First-principles data

Calculations on gaseous SiF2(acac) (name: (acetylacetonato)difluorosilicon) with ωB97M-V//ωB97X-D3(BJ) (remark: not checked against measurements) yield an AIE of 6.21 eV.
Calculations on gaseous SiO2 (name: silicon dioxide) with B2GP-PLYP-D3(BJ)//ωB97X-D3(BJ) yield an AIE of 12.63 eV.
With PBE0-D3(BJ)//ωB97X-D3(BJ), we obtain for gaseous CuI (name: copper monoiodide) (remark: not checked against measurements; includes a large, rough spin-orbit shift) an AIE of 8.80 eV.
Calculations on gaseous AlCl2(NMe2) (name: dichloro(dimethylamido)aluminium) with r²SCAN-D4//ωB97X-D3(BJ) (remark: not checked against measurements) yield an AIE of 8.20 eV, an EA (adiabatic) of 0.83 eV and an E(neutral) − E(anion) at the anion's equilibrium geometry of 1.83 eV.
With ωB97M-V//ωB97X-D3(BJ), we obtain for gaseous Ni(C2Me2)(CO) (name: (2-butyne)(carbonyl)nickel) (remark: not checked against measurements) an AIE of 6.41 eV.
Calculations on gaseous SiMe2(CH2tBu) (name: dimethyl(neopentyl)silicon) with ωB97M-V//ωB97X-D3(BJ) (remark: not checked against measurements) yield an AIE of 5.75 eV.
With B2GP-PLYP-D3(BJ)//ωB97X-D3(BJ), we obtain for gaseous Mo(CO)2(CNMe) (name: dicarbonyl(methyl isocyanide)molybdenum) (remark: not checked against measurements; a ground state's spin is unsure) an AIE of 7.10 eV.
Calculations on gaseous Zr(SiMe3)Cl2 (name: dichloro(trimethylsilyl)zirconium) with ωB97M-V//ωB97X-D3(BJ) (remark: not checked against measurements) yield an AIE (cation rearranges) of 6.16 eV.
Calculations on gaseous SeO2Br2 (name: dibromodioxoselenium) with PBE0-D3(BJ)//ωB97X-D3(BJ) (remark: not checked against measurements; the ion is at best metastable) yield an AIE of 10.88 eV.
Calculations on gaseous CHF2CF2OCHCF3 with ωB97M-V//ωB97X-D3(BJ) (remark: not checked against measurements) yield an AIE of 8.31 eV.
Calculations on gaseous WCl4(C2H4) (name: tetrachloro(ethylene)tungsten) with ωB97M-V//ωB97X-D3(BJ) (remark: not checked against measurements; a ground state's spin is unsure) yield an AIE of 7.97 eV.
Calculations on gaseous SiH(SiH3)2 (name: hydridobis(silyl)silicon) with ωB97M-V//ωB97X-D3(BJ) yield an AIE of 7.26 eV.